Calculated properties

With ωB97X-D3(BJ), we obtain for gaseous CrH⁻ (quintet, anion of: chromium monohydride) (remark: a ground state's spin is unsure) a Hirshfeld atomic charge of Cr of -0.70 e, a Hirshfeld atomic charge of H of -0.30 e, a Hirshfeld ρ$_s$(Cr) of 4.04 and a Hirshfeld ρ$_s$(H) of -0.04.
Calculations on Ba-substituted perovskite SrTiO$_3$ (3 Ba on Sr sites per 4 formula units) (lowest arrangement found, (001) film clamped to the lattice of SrMoO3, space group Pm) with DD-PBE0 on r2SCAN+rVV10 geometries (remark: not checked against measurements; for one orientation of the dopants) yield a calculated band gap of 3.60 eV.
Calculations on HfI$_4$ on Ir(111) with one fcc-hollow O per four surface Ir atoms in a (2×2) arrangement (non-dissociative adsorption, θ = 0.98 nm⁻²) with r2SCAN+rVV10 (remark: partly dissociated, with a bond stretched by over 18%; at best metastable, as a reacted form is lower in r2SCAN+rVV10; a bond of the surface opens) yield a Bader net charge on the adsorbed molecule or its fragments of 1.16 e and an adsorption-induced work function change of -0.27 eV.
Calculations on cyclo[C(CH2CH3)CH2CH2CH2CH2] adsorbed on Al/Ir-terminated IrAl(110) with rev-vdW-DF2 (remark: this method missed its lab check) yield a ΔE$_f$ [CH$_4$(g)/H$_2$(g) reference] of 4.81 eV.
With transition-state theory with Eckart tunneling on r2SCAN-D4//ωB97X-D3(BJ), we obtain for the gas-phase reaction WCl5 + Si(OCH3)(OSiH3)3 → W(OSi(OSiH3)3)Cl4 + CH3Cl (second reactant: a molecular model of a methoxy group; surface modeled: silica) (remark: not checked against measurements; strong spin-orbit coupling is left out) a log10 k$_{HPL}$ at 100 °C (k in cm³/molecule/s) of -21.3, a log10 k$_{HPL}$ at 200 °C (k in cm³/molecule/s) of -20.2, a log10 k$_{HPL}$ at 300 °C (k in cm³/molecule/s) of -19.4 and a log10 k$_{HPL}$ at 400 °C (k in cm³/molecule/s) of -18.8.
Calculations on intermetallic MgPd$_2$ (space group Pnma, orthorhombic) (r2SCAN-optimized geometry with lattice parameters b < a < c) with GGA-PBEsol yield an areal ballistic conductance for transport normal to the (111) plane of 0.396 ×10¹⁵ S/m².
With r2SCAN-D4//ωB97X-D3(BJ), we obtain for the gas-phase electron-impact dissociative ionization e + CrCl$_4$ → CrCl$_3$⁺ + Cl + 2e (remark: not checked against measurements) a minimum energy thermochemically required for the reaction at 0 K of 12.73 eV.
With r2SCAN+rVV10, we obtain for an inhibitor layer of HCOOH (bound by HCOOH → CHO2* + ½ H2) on clean molybdenum (110) surface (1.54 nm² supercell, coverage of 0.7 molecules/nm²) a mean d_O-Mo at the adsorbate-surface interface of 2.16 Å, a mean d_C-Mo at the adsorbate-surface interface of 2.42 Å, an average Bader partial charge of the largest surface-bound fragment of a molecule of -1.32 e and a shift in the slab cell's dipole moment on inhibitor coverage, relative to the uninhibited surface (positive end towards vacuum counted as positive) of 0.11 e Å.
With PBEsol ΔSCF on r2SCAN geometries, we obtain for an O atom (bonded to 4 Hf at 2.12 to 2.24 Å; 4.3 Å into the monoclinic HfO2(010) from the electrode's outer plane) in a stack of monoclinic HfO$_2$(010) sandwiched between Mo(110) electrodes with 5.6 additional O atoms/nm² (remark: atoms' shifts narrowly missed their lab check; one small model of the interface; the shift's zero is unsure by a few tenths of an eV) an O 1s CLS vs. mean BE in m-HfO$_2$(010) at 3–5.5 Å from the metal of 0.08 eV, an O 1s initial-state shift with respect to the average binding energy in monoclinic HfO$_2$(010) at 3–5.5 Å from the metal of 0.03 eV and a final-state (screening) contribution to the O 1s binding energy shift with respect to the average in monoclinic HfO$_2$(010) at 3–5.5 Å from the metal of 0.05 eV.
Calculations on the fcc Cu(111) / Mo-terminated A15 Mo3Al(001) junction (layers bottom-up, 18:4 surface cells, max. strain 2.2%, close-packed directions parallel) with r2SCAN + Landauer transport (remark: this method missed its lab check on sharp joins of pure metals; an idealized interface) yield a Sharvin-corrected specific resistance of 2.19 fΩ m², a mean electron reflectance for upward incidence from the lower Cu of 74.4 %, a R̄ for electrons incident from the upper Mo$_3$Al of 50.4 % and a Landauer conductance per unit area of 0.2855 ×10¹⁵ S/m².
With transition-state theory on rev-vdW-DF2//r2SCAN+rVV10, we obtain for the reaction Ru(chd)(CO)3 → Ru(chd)(CO)2* + CO* (Ru(chd)(CO)3 = tricarbonyl(1,3-cyclohexadiene)ruthenium) at a full inhibitor layer of ethanol (bound by EtOH → C2H5O* + ½ H2; 5.7 per nm²) on clean ruthenium (0001) surface (1.57 nm² supercell, gas pressure 10 Pa) (remark: not checked against measurements; from a constrained structure, not a true saddle; the inhibitors move aside, over an unknown barrier; the top may be a constrained point on the way into the layer; with estimated vibrations) an activation energy for reaction out of the adsorbed state from the Arrhenius equation at 250 °C of 0.97 eV, a decadic logarithm of the rate coefficient in s⁻¹ for reaction out of the adsorbed state at 250 °C of 2.7 and a log10 of the reactive sticking coefficient at 250 °C of -12.6.
With r2SCAN+rVV10, we obtain for Ce-doped tetragonal ZrO$_2$ (P42/nmc) with 6.25% of the cation sites substituted (in-plane cell vectors of the polar phase's (111) plane scaled by -1% biaxial strain, own orientation of lowest energy, one special quasi-random Zr$_{30}$Ce$_2$O$_{64}$ cell) an average transverse effective charge Z*$_T$ of Ce of 5.41 e, an average transverse effective charge Z*$_T$ of Zr of 5.48 e and an average transverse effective charge Z*$_T$ of O of -2.74 e.
With r2SCAN-D4//ωB97X-D3(BJ), we obtain for the gas-phase dissociative ionization e⁻ + AlMe2(SiCl3) → AlMe(SiCl3)⁺ + CH3 + 2 e⁻ (remark: not checked against measurements) a minimum energy thermochemically required for the reaction at 0 K of 9.95 eV.
Calculations on a substitutional selenium impurity at the nitrogen site ($\mathrm{Se_{N}}$) in β-Si$_3$N$_4$ (N site, CN = 3 (Si), d$_{avg}$ = 1.73 Å, M = 1 μB (q = 0), 0 μB (q = -1)) with HSE06 (remark: one charge is never the lowest (negative U); such barriers missed their lab check, and real ones can be far lower) yield a classical electron capture barrier at charge 0 from the configuration coordinate diagram of 0.13 eV, a non-radiative electron-capture barrier by Marcus theory, starting from charge state 0 of 0.15 eV and a hole capture barrier from Marcus theory (initial charge state -1) of 0.95 eV.
Calculations on the vacancy-aluminum pair ($\mathrm{V_{O}}$–$\mathrm{Al_{Ge}}$) in rutile GeO$_2$ (space group P4$_2$/mnm, tetragonal) (charge +1, atom: Ge with 5 O at 1.77 to 1.88 Å, 2.1 Å from the defect) with r2SCAN ΔSCF (remark: such values missed their lab check) yield a Ge 2p BE shift vs. pristine crystal of 0.66 eV, a Ge 2p initial-state CLS vs. defect-free bulk of 0.73 eV and a final-state relaxation contribution to the Ge 2p BE shift from the perfect-lattice value of -0.07 eV.
With binary-encounter-Bethe (BEB) theory on Hartree-Fock orbitals with an ωB97M-V threshold, we obtain for gaseous ReOBr (name: bromooxorhenium) (remark: not checked against measurements; Hartree-Fock's electronic state may differ from DFT's) a total electron ionization cross section at 70 eV of 9.71 Å², a total electron ionization cross section at 100 eV of 9.44 Å², a total electron ionization cross section at 200 eV of 7.55 Å², a total electron ionization cross section at 500 eV of 4.48 Å² and a total electron ionization cross section at 1000 eV of 2.73 Å².
With HSE06, we obtain for the hydrogen-chlorine pair ($\mathrm{H_{i}}$–$\mathrm{Cl_{C}}$) in 4H-SiC (4H polytype, charge -1, spin 1/2, on the hexagonal site of C, about C1 symmetry, nucleus: Si with 4 C at 1.89 to 1.91 Å and 1 Si at 2.64 Å, 2.64 Å from the atom with the most spin) (remark: rough, as it's sensitive to the k-mesh; the isotropic part lacks core polarization) a smallest-magnitude principal value of the ²⁹Si hyperfine tensor of -0.33 MHz, an intermediate-magnitude principal value of the ²⁹Si hyperfine tensor of -0.60 MHz and a silicon-29 hyperfine interaction along the principal axis of strongest coupling of -5.40 MHz.
With scalar-relativistic LDA, we obtain for an isolated Y⁰–Te⁰ atom pair (unrestricted formalism, lowest electronic state obtained) (remark: unlike r2SCAN's) a net number of unpaired spins at a separation of 1.6 Å of 1.
With B2GP-PLYP-D3(BJ)//ωB97X-D3(BJ), we obtain for the gas-phase electron-impact dissociative ionization e + SiHClBr → SiHBr⁺ + Cl + 2e (remark: not checked against measurements) a minimum energy thermochemically required for the reaction at 0 K of 12.22 eV.
With r2SCAN+rVV10 on rev-vdW-DF2 geometries, we obtain for an ordered monolayer of the thiol C12H10S (R-SH → RS* + ½ H2, R = biphenyl-4-yl) on clean TiN(100) (3.74 molecules per square nanometre, with 1 in the computational cell) (remark: this kind of calculation missed its lab check; such changes were mostly too negative) a work function shift ΔΦ on coating of 1.02 eV.
With harmonic transition-state theory on optB88-vdW//rev-vdW-DF2, we obtain for the reaction MoO(NH3)Cl2* → MoO(NH2)Cl2* + H* on Mo/N-terminated β-Mo2N(001) (remark: the same calculation in rev-vdW-DF2 missed its lab check on barriers) a base-10 logarithm of the forward reaction rate constant in s⁻¹ at 200 °C of 5.2, a base-10 logarithm of the forward reaction rate constant in s⁻¹ at 300 °C of 6.4, a base-10 logarithm of the forward reaction rate constant in s⁻¹ at 400 °C of 7.2 and a log10 k$_b$ (s⁻¹ per site, unit coverages) at 300 °C of -2.6.
With r2SCAN+rVV10, we obtain for tetragonal (P42/nmc) Hf$_{0.5}$Zr$_{0.5}$O$_2$:La with La at a cation-site fraction of 6.25% and compensating V_O at an O-site fraction of 1.56% (in-plane cell vectors of the polar phase's (111) plane scaled by -1% biaxial strain, own orientation of lowest energy, one special quasi-random Hf$_{15}$Zr$_{15}$La$_2$O$_{63}$ cell) (remark: the tetragonal cell is distorted, and is tetragonal only on average) an average AIM (Bader) charge of La of 2.15 e, an average AIM (Bader) charge of Hf of 2.73 e, an average AIM (Bader) charge of Zr of 2.69 e and an average AIM (Bader) charge of O of -1.36 e.
With HSE06, we obtain for defect-free O site near the all-amorphous interface of HfO$_2$ on InGa$_3$Zn$_2$O$_8$ (6.3 Å into the amorphous InGa3Zn2O8 from interface 2, total charge +1, reaction: O-H → H on another O, sought towards the channel's middle) (remark: one path at one site in one model; the start is hardly a minimum; the reactants have a lower arrangement; the products have a lower arrangement; not checked against measurements) an E$_{FS}$ − E$_{IS}$ of -0.79 eV.
With transition-state theory with Eckart tunneling on CCSD(T)//ωB97X-D3(BJ), we obtain for the gas-phase abstraction IrCl3 + H → IrCl2 + HCl (remark: not checked against measurements; in ωB97M-V at 300 °C it's limited by collisions, so only an upper bound; overstated, as the saddle lies below the reactants; strong spin-orbit coupling is left out; its basis overbinds saddles with such heavy atoms, so the barrier is probably too low) a log10 k$_{HPL}$ at 100 °C (k in cm³/molecule/s) of -8.7, a log10 k$_{HPL}$ at 200 °C (k in cm³/molecule/s) of -8.6, a log10 k$_{HPL}$ at 300 °C (k in cm³/molecule/s) of -8.6 and a log10 k$_{HPL}$ at 400 °C (k in cm³/molecule/s) of -8.5.
With r2SCAN+rVV10 + harmonic transition-state theory on rescaled r2SCAN geometries and vibrations, we obtain for N migration by the interstitial mechanism in CuAl2 (space group I4/mcm) (in the fastest direction, along [001], under 1 bar each of NH3 and H2, as if the solution stayed dilute and no compound formed) (remark: not checked against measurements; beyond the dilute limit, so only a formal value) a log10 P (permeability in atoms/m/s, T = 100 °C) of 11.8, a log10 P (permeability in atoms/m/s, T = 400 °C) of 17.2 and a log10 P (permeability in atoms/m/s, T = 800 °C) of 19.8.
Calculations on the reaction P(SiH3)3(g) + Cl* → P(SiH3)2* + SiH3Cl(g) (exchange with a surface group; the two bonds swap partners) at a surface Si atom on (110) face of silicon capped with chlorine atoms (surface supercell of 1.25 nm²) with r2SCAN+rVV10 (remark: not checked against measurements; includes the strain of a crowded layer; the saddle may be that of another motion) yield an E$_a$ (relative to the adsorbed state) of 3.54 eV, an apparent barrier referenced to separated reactants of 3.17 eV, an E$_a$,rev (from adsorbed products) of 2.84 eV and an overall barrier height, largest energy difference between any state and a later, higher one, counting desorption of 3.54 eV.
Calculations on the bond scission of adsorbed CH$_2$CH$_2$OH that gives CH$_2$CHOH* and H* on tungsten (110) with rev-vdW-DF2 yield a C–H distance in the transition state, breaking bond of 1.41 Å, a magnitude of the imaginary vibrational wavenumber at the saddle point, slab kept rigid of 850 1/cm, a net Bader charge on the adsorbate in the activated complex of -0.72 e and a zero-point energy contribution to the forward activation barrier of -0.18 eV.
Calculations on gaseous SnMe3(acac) (name: (acetylacetonato)trimethyltin) with ωB97M-V//ωB97X-D3(BJ) yield a cation relaxation energy (E$_{relaxed}$ − E$_{neutral}$ geometry) of -0.88 eV.
Calculations on a free-standing 1.04 nm diameter [111] nanowire of RhSi (space group P213) (54 atoms per repeat, as Rh27Si27) with r²SCAN (remark: partly reconstructed from the ideal cut) yield an average change in bond distances from the unrelaxed bulk cut to the optimized geometry of -1.3 % and a maximum transverse internuclear separation d$_{max}$ in the wire of 9.9 Å.
With optB88-vdW//rev-vdW-DF2, we obtain for the reaction Ni(PF3)4(g) + SiH3CH3(g) → NiSi(s) + 4 PF3(g) + H2(g) + CH4(g) (remark: this method missed its lab check, putting depositions too far uphill) an electronic reaction energy ΔE$_r$ of 0.62 eV, a reaction free energy at 200 °C with each gas at 1 bar of -2.31 eV, a reaction free energy at 300 °C with each gas at 1 bar of -2.86 eV and a reaction free energy at 400 °C with each gas at 1 bar of -3.41 eV.
Calculations on Ni migration by the vacancy mechanism in TiAl3 (space group I4/mmm) (on Al's site, paired with a vacancy of Al) with optB86b-vdW on r2SCAN geometries (remark: not checked against measurements; activation energies built on it missed their lab check) yield a migration barrier within the (001) plane of 1.34 eV, an upper bound on the barrier to 3D long-range migration, E$_m$ of 1.56 eV and an energy of the highest solute–vacancy exchange transition state above the lowest-energy solute–vacancy pair of 1.34 eV.
Calculations on the hydrogen-hydrogen pair ($\mathrm{H_{i}}$–$\mathrm{H_{i}}$) in alpha-Al$_2$O$_3$ (space group R$\bar{3}$c, rhombohedral) (charge -1, spin 1/2, about C1 symmetry, nucleus: O with 4 Al at 1.86 to 1.98 Å and 1 H at 2.04 Å, 2.04 Å from the atom with the most spin) with HSE06 (remark: this charge is never the stable one) yield a p-orbital spin population in the atom's PAW sphere of 0.041 electrons.